{"formula": "iron silicide Fe5Si", "sg": "P-3m1", "case": "(11-20) face, film 5.9 angstroms in thickness", "xc": "PBEsol", "density of states within about 0.2 eV of the Fermi level [states/eV per atom]": 0.875, "spin polarisation near the Fermi level [%]": -23.83, "largest spin moment on one atom [μB]": 2.479}
{"formula": "Br2 Cl4 K2 W1", "sg": "I4/m", "case": "neutral point defect Cu(i), calculated in a cell of 36 atoms", "xc": "r2SCAN", "remark": "doubtful", "spin polarisation near the Fermi level [%]": 99.96, "net spin moment of the cell [μB]": 9}
{"formula": "strontium selenide SrSe2", "sg": "C2/c", "case": "point defect P(Se), 1-in-16 replacement", "xc": "HSE06", "calculated widest gap near the Fermi level [eV]": 1.188, "calculated gap between filled and empty levels [eV]": 1.188, "net spin moment of the cell [μB]": 1, "largest spin moment on one atom [μB]": 0.316}
{"formula": "Mg1 S4 Te1 Zn4", "sg": "R3m", "case": "(11-20) face, film 7.9 angstroms in thickness", "xc": "HISS", "electron affinity [eV]": 2.99}
{"formula": "scandium cobalt silicide Sc2Co2Si", "sg": "P-1", "case": "neutral point defect Va(Co), calculated in a cell of 30 atoms", "xc": "HISS", "density of states within about 0.4 eV of the Fermi level [states/eV per atom]": 0.512}
{"formula": "manganese nickel arsenide MnNi14As", "sg": "P4/mmm", "case": "neutral point defect Va(Ni) (site 3 of 5), 32-site supercell, all Δμ = 0 relative to the elemental phases", "xc": "r2SCAN", "formation energy [eV]": 1.67}
{"formula": "B1 C2 V6", "sg": "R-3", "xc": "r2SCAN-L", "formation energy [eV/atom]": -0.44}
{"formula": "Sb1 Sc5 Te4", "sg": "I4/m", "case": "(001) face, film 8.7 angstroms in thickness", "xc": "PBEsol", "work function [eV]": 3.37}